DFT results

At the r2SCAN level, NiTeSe3 [C2/m] shows an electrons per atom (filled shells, Ni 3d) of 8.7, a band centre from the Fermi level (filled shells, Ni 3d) of -2.19 eV, an electrons per atom (filled shells, Te 5s) of 2.0, a band centre from the Fermi level (filled shells, Te 5s) of -11.83 eV, an electrons per atom (filled shells, Te 5p) of 3.6 and a band centre from the Fermi level (filled shells, Te 5p) of -4.14 eV.
At the r2SCAN level, SrPdPt2Ge2 [P-3m1] shows an electrons per atom (filled shells, Pd 4d) of 9.3, a band centre from the Fermi level (filled shells, Pd 4d) of -3.10 eV, an electrons per atom (filled shells, Pt 5d) of 9.0, a band centre from the Fermi level (filled shells, Pt 5d) of -3.74 eV, an electrons per atom (filled shells, Ge 4s) of 1.5 and a band centre from the Fermi level (filled shells, Ge 4s) of -9.17 eV.
At the r2SCAN level, Ag2Rb3HP4O14 [P-1] shows an electrons per atom (filled shells, Rb 4p) of 6.0, a band centre from the valence band top (filled shells, Rb 4p) of -8.90 eV, an electrons per atom (filled shells, Ag 4d) of 9.4, a band centre from the valence band top (filled shells, Ag 4d) of -2.81 eV, an electrons per atom (filled shells, H 1s) of 0.4 and a band centre from the valence band top (filled shells, H 1s) of -8.49 eV.
At the r2SCAN+U level, Ba2La3Cu2CmO10 [Amm2] shows an electrons per atom (filled shells, Cu 3d) of 9.2, a band centre from the valence band top (filled shells, Cu 3d) of -4.07 eV, an electrons per atom (filled shells, Cm 6d) of 1.2, a band centre from the valence band top (filled shells, Cm 6d) of -2.80 eV, an electrons per atom (filled shells, Cm 5f) of 7.1 and a band centre from the valence band top (filled shells, Cm 5f) of -1.15 eV.
According to r2SCAN, Rb2BiI5O15 [Aem2] has an electrons per atom (filled shells, Rb 4p) of 6.0, a band centre from the valence band top (filled shells, Rb 4p) of -8.43 eV, an electrons per atom (filled shells, Bi 6s) of 1.9, a band centre from the valence band top (filled shells, Bi 6s) of -7.75 eV, an electrons per atom (filled shells, Bi 6p) of 1.2 and a band centre from the valence band top (filled shells, Bi 6p) of -3.83 eV.
At the r2SCAN+rVV10 level, HfAgFrTe3 [P2_1/m] shows an electrons per atom (filled shells, Ag 4d) of 9.9, a band centre from the valence band top (filled shells, Ag 4d) of -4.61 eV, an electrons per atom (filled shells, Hf 5d) of 2.8, an electrons per atom (filled shells, Te 5s) of 1.8, a band centre from the valence band top (filled shells, Te 5s) of -11.26 eV and an electrons per atom (filled shells, Te 5p) of 4.7.
According to r2SCAN+U, Mo2MnBaO8 [R-3] has an electrons per atom (filled shells, O 2p) of 4.8 and a band centre from the valence band top (filled shells, O 2p) of -3.40 eV.
At the r2SCAN+rVV10 level, C9H11CuNO3 [P-1] shows an electrons per atom (filled shells, N 2p) of 3.6, a band centre from the valence band top (filled shells, N 2p) of -5.55 eV, an electrons per atom (filled shells, H 1s) of 0.7, a band centre from the valence band top (filled shells, H 1s) of -5.89 eV, an electrons per atom (filled shells, Cu 3d) of 9.3 and a band centre from the valence band top (filled shells, Cu 3d) of -1.97 eV.
According to r2SCAN, AgPtLa3 [C2/m] has an electrons per atom (filled shells, Ag 4d) of 9.7 and a band centre from the Fermi level (filled shells, Ag 4d) of -5.26 eV.
At the r2SCAN+rVV10 level, C14H10IN3O2 [P-1] shows an electrons per atom (filled shells, C 2p) of 2.8, a band centre from the valence band top (filled shells, C 2p) of -4.80 eV, an electrons per atom (filled shells, H 1s) of 0.7, a band centre from the valence band top (filled shells, H 1s) of -5.84 eV, an electrons per atom (filled shells, O 2p) of 4.3 and a band centre from the valence band top (filled shells, O 2p) of -3.73 eV.
According to r2SCAN, SnInRu2 [P4/mmm] has an electrons per atom (filled shells, Ru 4d) of 7.6, a band centre from the Fermi level (filled shells, Ru 4d) of -1.91 eV, an electrons per atom (filled shells, In 5s) of 0.9, a band centre from the Fermi level (filled shells, In 5s) of -6.66 eV, an electrons per atom (filled shells, In 5p) of 2.0 and a band centre from the Fermi level (filled shells, In 5p) of -3.82 eV.
At the r2SCAN+rVV10 level, In2MnBiS6 [P2_1/m] shows an electrons per atom (filled shells, Bi 6s) of 1.9, a band centre from the valence band top (filled shells, Bi 6s) of -9.86 eV, an electrons per atom (filled shells, Bi 6p) of 2.2, an electrons per atom (filled shells, Mn 3d) of 5.3, a band centre from the valence band top (filled shells, Mn 3d) of -2.54 eV and an electrons per atom (filled shells, In 5s) of 0.9.
According to r2SCAN, La2Cu4InSn3 [P-4m2] has an electrons per atom (filled shells, In 5s) of 1.2, a band centre from the Fermi level (filled shells, In 5s) of -5.76 eV, an electrons per atom (filled shells, In 5p) of 2.3, a band centre from the Fermi level (filled shells, In 5p) of -3.00 eV, an electrons per atom (filled shells, Sn 5s) of 1.4 and a band centre from the Fermi level (filled shells, Sn 5s) of -7.68 eV.
According to r2SCAN, LaNi5Cu7 [Imm2] has an electrons per atom (filled shells, La 5d) of 2.5, a band centre from the Fermi level (filled shells, La 5d) of -3.18 eV, an electrons per atom (filled shells, La 4f) of 0.2, a band centre from the Fermi level (filled shells, La 4f) of -2.18 eV, an electrons per atom (filled shells, Ni 3d) of 8.9 and a band centre from the Fermi level (filled shells, Ni 3d) of -1.70 eV.
According to r2SCAN+rVV10, ordered Mg0.8Zn0.2Se [R3m] has an electrons per atom (filled shells, Zn 3d) of 10, a band centre from the valence band top (filled shells, Zn 3d) of -5.86 eV, an electrons per atom (filled shells, Se 4p) of 5.4 and a band centre from the valence band top (filled shells, Se 4p) of -1.68 eV.
According to r2SCAN+rVV10, Hg4TeSe3 [Pmn21] has an electrons per atom (filled shells, Hg 5d) of 10, a band centre from the Fermi level (filled shells, Hg 5d) of -6.81 eV, an electrons per atom (filled shells, Te 5s) of 1.9, a band centre from the Fermi level (filled shells, Te 5s) of -11.22 eV, an electrons per atom (filled shells, Te 5p) of 4.8 and a band centre from the Fermi level (filled shells, Te 5p) of -2.31 eV.
According to r2SCAN+rVV10, C7H14NNaO9P2 [P-1] has an electrons per atom (filled shells, C 2p) of 2.9, a band centre from the valence band top (filled shells, C 2p) of -4.77 eV, an electrons per atom (filled shells, P 3p) of 1.4, a band centre from the valence band top (filled shells, P 3p) of -5.01 eV, an electrons per atom (filled shells, O 2p) of 5.0 and a band centre from the valence band top (filled shells, O 2p) of -2.81 eV.
At the r2SCAN level, InAu2Ba3 [P4/mmm] shows an electrons per atom (filled shells, Ba 5p) of 6.0, a band centre from the Fermi level (filled shells, Ba 5p) of -14.20 eV, an electrons per atom (filled shells, Au 5d) of 9.9, a band centre from the Fermi level (filled shells, Au 5d) of -4.48 eV, an electrons per atom (filled shells, In 5s) of 1.7 and a band centre from the Fermi level (filled shells, In 5s) of -4.91 eV.
At the r2SCAN+rVV10 level, FrEuCl3 [P4/mbm] shows an electrons per atom (filled shells, Eu 5d) of 0.9, a band centre from the valence band top (filled shells, Eu 5d) of -5.74 eV, an electrons per atom (filled shells, Eu 4f) of 7.0, a band centre from the valence band top (filled shells, Eu 4f) of -0.13 eV, an electrons per atom (filled shells, Cl 3p) of 5.5 and a band centre from the valence band top (filled shells, Cl 3p) of -5.37 eV.
At the r2SCAN+rVV10 level, CuBaAs [I4_1md] shows an electrons per atom (filled shells, As 4p) of 4.7 and a band centre from the valence band top (filled shells, As 4p) of -2.19 eV.
According to r2SCAN, SnAg2LaSi [I4mm] has an electrons per atom (filled shells, La 5d) of 2.2, a band centre from the Fermi level (filled shells, La 5d) of -2.40 eV, an electrons per atom (filled shells, La 4f) of 0.2, a band centre from the Fermi level (filled shells, La 4f) of -1.66 eV, an electrons per atom (filled shells, Ag 4d) of 9.7 and a band centre from the Fermi level (filled shells, Ag 4d) of -5.37 eV.
According to r2SCAN+U, CuTi2O2(PO4)2 [P21/c] has an electrons per atom (filled shells, O 2p) of 5.0 and a band centre from the valence band top (filled shells, O 2p) of -2.93 eV.
According to r2SCAN, Rh3Ce [Pm-3m] has an electrons per atom (filled shells, Ce 5d) of 2.6, a band centre from the Fermi level (filled shells, Ce 5d) of -3.04 eV, an electrons per atom (filled shells, Ce 4f) of 1.1, a band centre from the Fermi level (filled shells, Ce 4f) of -1.64 eV, an electrons per atom (filled shells, Rh 4d) of 8.2 and a band centre from the Fermi level (filled shells, Rh 4d) of -2.48 eV.
According to r2SCAN+rVV10, C10H18Al2N2O12 [C2] has an electrons per atom (filled shells, N 2p) of 3.5, a band centre from the valence band top (filled shells, N 2p) of -4.15 eV, an electrons per atom (filled shells, H 1s) of 0.6, a band centre from the valence band top (filled shells, H 1s) of -5.23 eV, an electrons per atom (filled shells, Al 3p) of 0.8 and a band centre from the valence band top (filled shells, Al 3p) of -4.82 eV.